Within DFT-LDA, the (001) CrB-type NiB surface (5.9 Å thick film) (remark: doubtful: it includes the strain energy of another functional's geometry) is found to have a surface energy of 3.0 J/m2.
the (0001) trigonal TaGeSi surface in P3212, #153 (11.1 Å thick film) was studied in optB88-vdW (remark: doubtful: it includes the strain energy of another functional's geometry), where its surface energy equals 2.1 J/m2.
Within DFT-LDA, the (11-20) rhombohedral MgGeN2 surface in R3m, #160 (8.0 Å thick film) (remark: doubtful: it includes the strain energy of another functional's geometry) is found to have a surface energy of 1.4 J/m2.
Within DFT-LDA, the (010) orthorhombic ordered In0.2Al0.8As0.8Sb0.2 surface in Imm2, #44 (6.2 Å thick film) is found to have a surface energy of 0.8 J/m2.